MACE-MPA-0 (machine-learned potential) predicts that Zr2MnIr2RuAl2 in P-4m2 has an atomic volume of 15.7 Å^3/atom.
optB88-vdW predicts that β-cristobalite SiO₂ in I4̄2d (-1.2% biaxial strain in the (100) plane) has an effective mass of electrons of 0.56 m_0. In the lab, SiO2 (amorphous) shows an electron mass of 0.5 m_e (film, tunnelling effective mass, thermally grown thin oxide, Fowler-Nordheim tunnelling).
DFT (r2SCAN) gives BaTa3O8 in C2/m (on the lattice of BaV3O8) an average DOS within approximately ±0.4 eV of the Fermi level of 0.268 states/eV per atom.
DFT (r2SCAN) predicts that RbSbV₂O₆ in I4̄2m has a net magnetic moment μ of 0.20 μB per atom.
DFT-PBEsol predicts that Y₃FeIn₅ in P6̄2m (remark: not the ground state) has a second-order elastic constant C13 of 60.50 GPa, a second-order elastic constant C33 of 99.72 GPa, a second-order elastic constant C44 of 62.87 GPa, a largest single-site spin moment (m_max) of 1.818 Bohr magnetons, a Poisson's ratio from the Hill-averaged bulk and shear moduli of 0.265 and an isotropic aggregate V_P of 4.259 km/s.
DFT (r2SCAN) gives Nb₂BiN₆ in C2/m (on the lattice of Nb2BiO6) a calculated energy band gap of 0.00 eV.
SOGGA predicts that Ni₃Cu₂Zn₃ in Immm (-1.5% biaxial strain in the (001) plane) has an average DOS within approximately ±0.2 eV of the Fermi level of 0.366 states/eV per atom.
DFT-PBEsol predicts that Ti3MoCo2Si3 in Amm2 (+1% biaxial strain in the (001) plane) has an atomic volume of 13.5 Å^3/atom.
BEEF-vdW predicts that Fe₂Pd₇ in Fmmm (no spin) has an average DOS within approximately ±0.4 eV of the Fermi level of 1.927 states/eV per atom.
DFT-PBEsol gives V2RuIrRh8 in C2/m an average DOS within approximately ±0.4 eV of the Fermi level of 0.923 states/eV per atom.
PET-OMat-S (machine-learned potential) predicts that ordered Ga₀.₆Al₀.₄As₀.₈Sb₀.₂ in Cm has an atomic volume of 24.9 Å^3/atom.
PET-OMat-S (machine-learned potential) predicts that a nanosheet of WSeTe has a mean 2D Young's modulus of 90.71 N/m.
rVV10 predicts that SnTaSTe₃ in P3m1 has an average DOS within approximately ±0.2 eV of the Fermi level of 0.861 states/eV per atom.
DFT-PBEsol gives LiZnBN2 in I-4m2 a heat of formation of -0.61 eV/atom.
hybrid DFT (HSE06) gives KAlSe₂ in I4̄2d a calculated energy band gap of 3.76 eV.
DFT-PBEsol gives Co₃Al₄ in I4/mmm (+0.75% biaxial strain in the (001) plane) a net magnetic moment μ of 0.34 μB per atom.
DFT (LDA) gives ordered SbGaS₀.₅Te₂.₅ in Cm an average DOS within approximately ±0.2 eV of the Fermi level of 0.143 states/eV per atom.
DFT (r2SCAN) gives Ni₆GaAl₅ in Cmmm an average DOS within approximately ±0.4 eV of the Fermi level of 0.435 states/eV per atom.
DFT-PBEsol gives Ti5Co4Ag in P4/mmm (remark: doubtful) a net magnetic moment μ of 0.26 μB per atom.
MACE-MPA-0 (machine-learned potential) predicts that NaLiV2Se3S in C2/m (+3% biaxial strain in the (001) plane) has an elastic strain energy of 10.18 meV atom⁻¹ and an average in-plane normal stress (+ tensile, − compressive) of 2.776 GPa.
DFT (r2SCAN) gives RhCo₂Ir₂Al₅ in P4/mmm a heat of formation of -0.88 eV/atom.
MACE-MPA-0 (machine-learned potential) gives In₁₂C₂P₃N in P1 (+2.4% biaxial strain in the (001) plane, other dimensions held) an elastic strain energy of 6.936 meV atom⁻¹ and an average in-plane normal stress (+ tensile, − compressive) of 1.990 GPa.
Stillinger-Weber (force field) gives HgCd4Se2Te3 in R3m an atomic volume of 31.3 Å^3/atom.
PET-OMat-S (machine-learned potential) predicts that LaNiGeN in P4/nmm has a heat of formation of -0.91 eV/atom.